Crystal & Symmetry & Functional & Bare plasma frequency ω$_{pl}$ [eV] & rms electron group velocity at E$_{F}$ [×10⁵ m/s] & Bulk resistivity × electron mean free path [×10⁻¹⁶ Ω m²] & Minimum plasma energy ħω_p [eV] & Maximum plasma frequency [eV] & Product of bulk resistivity and mean free path (ρ$_{0λ}$) along the optimal axis [×10⁻¹⁶ Ω m²] \\
\hline
rhombohedral La$_{2}$Rh$_{5}$Zn$_{12}$ & R$\bar{3}$m, rhombohedral & r²SCAN & 2.72 & 3.22 & 22.9 & 2.69 & 2.80 & 20.7 \\
monoclinic Sc$_{2}$RuSi$_{2}$ & C2/m, monoclinic & r²SCAN & 2.02 & 2.13 & 29.8 & 1.61 & 2.34 & 21.4 \\
rhombohedral Ba$_{3}$SrPt$_{8}$ & R3m, rhombohedral & r²SCAN & 3.46 & 4.20 & 18.7 & 3.39 & 3.58 & 16.9 \\
tetragonal Ba$_{2}$MgPt$_{4}$Ga$_{3}$ & P$\bar{4}$m2, tetragonal & r²SCAN & 4.47 & 6.03 & 15.5 & 3.59 & 4.86 & 12.9 \\
hexagonal SrGaSn & P6$_{3}$/mmc, hexagonal & r²SCAN & 1.78 & 4.62 & 78.6 & 1.61 & 2.08 & 60.7 \\
rhombohedral Y$_{8}$SbTe$_{4}$Se$_{3}$ & R$\bar{3}$m, rhombohedral & r2SCAN+rVV10 & 3.17 & 4.82 & 26.3 & 2.43 & 3.47 & 22.3 \\
tetragonal HfNi$_{5}$P & P4/mmm, tetragonal & r²SCAN & 2.63 & 2.43 & 21.0 & 2.49 & 2.69 & 18.6 \\
orthorhombic Sc$_{3}$Zn$_{3}$Al$_{2}$ & Cmcm, orthorhombic & r²SCAN & 3.06 & 3.21 & 18.4 & 2.83 & 3.34 & 15.2 \\
hexagonal La$_{4}$Zn$_{3}$Si$_{5}$ & P$\bar{6}$m2, hexagonal & r²SCAN & 2.91 & 3.76 & 23.6 & 1.80 & 3.33 & 18.4 \\
tetragonal Fr$_{2}$CuBrCl$_{3}$ & I4mm, tetragonal & r2SCAN+rVV10 & 1.41 & 4.51 & 112 & 0.14 & 1.73 & 74.8 \\
Sn4Bi2P & R-3m & r2SCAN+rVV10 & 5.09 & 9.01 & 18.3 & 3.87 & 5.60 & 15.4 \\
orthorhombic Sc$_{5}$NbRu$_{6}$ & Immm, orthorhombic & r²SCAN & 5.76 & 6.03 & 9.69 & 5.40 & 6.27 & 8.58 \\